PBEsol predicts that copper molybdate [No. 15] has a lattice constant a of 10.44 Å, a c-axis lattice parameter of 4.670 Å, a mass density of 5.332 g/cm³, an avg. NN distance rNN of 1.835 Å, a β angle of the conventional unit cell of 114.1 degrees and a mean bond length at the Cu site for 4-fold coordination of 1.927 Å. optB88-vdW predicts that PbSb2O6 [P-31m] has an isotropic shear modulus μ (Hill approximation) of 42.30 GPa, an E_Hill of 110.4 GPa, a second-order elastic constant C11 of 204.6 GPa, a second-order elastic constant C12 of 104.3 GPa, a second-order elastic constant C13 of 56.68 GPa and a second-order elastic constant C33 of 94.14 GPa. r2SCAN predicts that the neutral magnesium vacancy (V(Mg)) in MgLa2YN [No. 123] (30-site supercell) has an average displacement of first-nearest-neighbor atoms away from the defect site of -0.013 Å and a maximum host-atom displacement of 0.047 Å. PBEsol gives niobium at the tungsten position (Nb(W)) (7-fold site) in MoW2O8 [No. 38] (1-in-6 replacement) a N(E) within ~0.4 eV of EF of 0.248 states/eV per atom.